Simulation summary

Formula; Space group; Method; Remark; Result
La2Rh2Sn; Immm; r2SCAN meta-GGA; -; "nearest-neighbour Rh–Sn distance 2.77 Å; nearest-neighbour La–Rh distance 3.01 Å"
tetragonal intermetallic ScZr₂Pd; I4/mmm; r2SCAN meta-GGA; -; "volume-normalized absorption cross section of a small nanosphere in water (400–700 nm) 18 μm²/μm³; volume-normalized absorption cross section of a small nanosphere in water (700–1350 nm) 4.2 μm²/μm³"
C14 Os₂Ce; -; r2SCAN meta-GGA; -; "color coordinate L* 83; redness (a*) -1; CIELAB b* 2; chroma C* 2"
monoclinic La₂Pd₆Sb (lanthanum palladium antimonide); C2/m; r2SCAN meta-GGA; -; "main component V_zz of the EFG tensor at La 2.66 ×10²¹ V/m²; asymmetry parameter η of the La EFG tensor 0.39; unsigned quadrupole coupling constant (QCC) of La 13.2 MHz; highest zero-field quadrupole resonance frequency of the La nuclei 2.80 MHz; main component V_zz of the EFG tensor at Sb 3.29 ×10²¹ V/m²; asymmetry parameter η of the Sb EFG tensor 0.22"
orthorhombic intermetallic Hf₃Pd; Cmcm; r2SCAN meta-GGA; -; "color coordinate L* 80; redness (a*) 1; CIELAB b* 1; chroma C* 1"
orthorhombic Cu₂SiTe₃; Fdd2; r2SCAN+rVV10; -; "m_h* along a 0.32 mₑ; c-axis hole effective mass 0.34 mₑ; hole effective mass along b 0.64 mₑ"
monoclinic CsTlMnBr₄ (cesium thallium manganese bromide); P2₁/m; r2SCAN+U+rVV10; -; "main component V_zz of the EFG tensor at Mn -0.95 ×10²¹ V/m²; asymmetry parameter η of the Mn EFG tensor 0.73; unsigned quadrupole coupling constant (QCC) of Mn 7.55 MHz; highest zero-field quadrupole resonance frequency of the Mn nuclei 2.09 MHz"
cubic Ba₂InRhO₆ (barium indium rhodium oxide); Fm-3m; r2SCAN meta-GGA; -; "5p-projected electron count per Ba site in the occupied bands 5.9; normalized first moment of the occupied Ba 5p projected density of states about E_F -11.21 eV; 5s-projected electron count per In site in the occupied bands 0.5; normalized first moment of the occupied In 5s projected density of states about E_F -6.73 eV; 5p-projected electron count per In site in the occupied bands 0.7; normalized first moment of the occupied In 5p projected density of states about E_F -4.66 eV"
monoclinic Ni₃SnSe₄ (nickel tin selenide); C2; r2SCAN meta-GGA; -; modulus of hydrostatic compression 47.6 GPa
rhombohedral intermetallic Sc₄PdCu₂Ag; R-3m; r2SCAN meta-GGA; -; "single-crystal elastic constant C11 153 GPa; single-crystal elastic constant C12 76.2 GPa; single-crystal elastic constant C13 70.9 GPa; single-crystal elastic constant C33 159 GPa; single-crystal elastic constant C44 33.7 GPa; single-crystal elastic constant C14 -5.7 GPa"
tetragonal Sr₂CrTaO₆ (strontium chromium tantalum oxide); I4/m; HSE06 hybrid DFT; -; "calculated minimum direct band gap 4.26 eV; calculated E_g (with SOC) 3.95 eV"
monoclinic K₃ZrSe₃ (potassium zirconium selenide); C2/m; HSE06 hybrid DFT; -; calculated VBM–CBM gap 1.04 eV
triclinic Na₂GaTiCl₆ (sodium gallium titanium chloride); P1; r2SCAN+U+rVV10; -; "nearest-neighbour Ti–Cl distance 2.41 Å; nearest-neighbour Na–Cl distance 2.72 Å; nearest-neighbour Ga–Cl distance 2.78 Å"
tetragonal Cs₃AgF₆ (cesium silver fluoride); I4/mmm; r2SCAN meta-GGA; -; "electron density-of-states effective mass 1.4 mₑ; effective density of states at the conduction band edge at room temperature 4.2e+19 cm^-3; ΔE to next CB 4.90 eV; effective hole mass 2.0 mₑ; hole density-of-states effective mass 7.9 mₑ; effective density of states in the valence band at room temperature 5.5e+20 cm^-3"
tetragonal intermetallic Mn₃Ni; I4/mmm; r2SCAN meta-GGA; metallic, and in good metals electrons carry most of the heat; "B/G 1.84; longitudinal wave velocity 5.22 km s⁻¹; S-wave velocity V_S 2.93 km s⁻¹; v_m 3.26 km s⁻¹; Debye temperature 409 K; κ_min 1.1 W/m-K"
monoclinic SnN₂Te₂; C2/m; r2SCAN+rVV10; -; "NN N–N separation 1.09 Å; nearest-neighbour Sn–Te distance 2.94 Å"